In3NiCa3Ge2 (10-10) surface in No. 189, 12.6 Å film by GGA-PBEsol => density of states within about 0.2 eV of the Fermi level 0.535 states/eV per atom
Pb2SO5 in No. 12 by GGA-PBEsol (remark: doubtful) => hole mass (harmonic mean over directions) 1.775 m_e
YSiTe3, neutral Y vacancy in a sheet, 40-atom cell by r²SCAN => height between the outermost atoms 3.990 Å, mean outward shift of the defect site's first shell of neighbours 0.009 Å, largest shift of a host atom 0.120 Å
Sn2FeNb6 in No. 157, neutral Sn antisite on the Nb site (14-fold site), 27-atom cell, from the pure elements by GGA-PBEsol => formation energy 0.3 eV
CaPtPdGa2 in I-4m2, neutral Ca vacancy, 25-atom cell, from the pure elements by DFT-LDA (remark: doubtful: it includes the strain energy of another functional's geometry) => formation energy 3.3 eV
NbTaN2 in No. 189 by GGA-PBEsol => formation energy -1.3 eV/atom
La2ZnPtO6 in C2/m, Al substituting for Zn, 1 in 4 by GGA-PBEsol (remark: doubtful: the moment doesn't fit the electron count, so bands are partly filled on this k-mesh) => net spin moment of the cell 0.774 μB, largest spin moment on one atom 0.196 μB
Al8N7P in No. 8, neutral Al monovacancy (site 2 of 8), 32-atom cell by r²SCAN (remark: doubtful) => calculated widest gap near the Fermi level 0.826 eV
SnCa6SiO2 in No. 123 by r²SCAN => volume 22 Å³/atom
Bi2O2ClBr in No. 99, Pb at the Bi position (site 2 of 2), 1 in 8 by AM05 => net spin moment of the cell 0.930 μB, largest spin moment on one atom 0.120 μB
GaRh3, thin (111)-oriented layer, about 13 Å thick by rev-vdW-DF2 => work function 5.2 eV
Ni2Co5Fe (100) surface in No. 139, 8.7 Å film by GGA-PBEsol => magnetic moment 1.6 μB/atom
GaIn4P2As3 in No. 5, Hg at the In position (next to 3 As and 1 P), 1 in 12 by r²SCAN+D4 (remark: doubtful: it includes the strain energy of another functional's geometry) => substitution energy 1.7 eV
Hf2Ge in No. 140, La at the Hf position, 1 in 16 by r²SCAN => substitution energy 1.8 eV
Sn3In2Ba3 in No. 11, Bi at the Sn position (9-fold site), 1 in 12 by r²SCAN+rVV10+SOC (remark: doubtful: it includes the strain energy of another functional's geometry) => substitution energy -0.3 eV
Mo3V4 (0001) surface in No. 166, 12.4 Å film by r²SCAN+SOC => work function 3.9 eV
IrFe7 (100) surface in No. 139, 6.0 Å film by r²SCAN+rVV10 => magnetic moment 2.7 μB/atom
PbSr3Sb2O in No. 107 by r²SCAN => formation energy -1.5 eV/atom
Ti11Sb5 in No. 5, neutral N at an interstitial site, 32-atom cell by optB88-vdW => density of states within about 0.4 eV of the Fermi level 1.000 states/eV per atom
InAlBSb3 in Imm2, neutral Al vacancy, 30-atom cell by OFR2 => density of states within about 0.4 eV of the Fermi level 0.258 states/eV per atom
V2MgO4 in No. 141, Mn at the vanadium position, 1 in 8 by r²SCAN (remark: not the ground state) => density of states within about 0.4 eV of the Fermi level 0.285 states/eV per atom, spin polarisation near the Fermi level 99.74 %, net spin moment of the cell 18 μB, largest spin moment on one atom 3.844 μB
Fe5Hf in No. 216, neutral Hf antisite on the Fe site (16-fold site), 24-atom cell by r²SCAN => mean outward shift of the defect site's first shell of neighbours 0.028 Å, largest shift of a host atom 0.072 Å
GaSe2 in No. 2, two-dimensional structure, 1 layer by HISS => ionization potential 5.5 eV
AlIn2As2Sb in No. 1, neutral In monovacancy (site 2 of 4), 24-atom cell, from the pure elements by HSE (remark: doubtful: it includes the strain energy of another functional's geometry) => formation energy 3.1 eV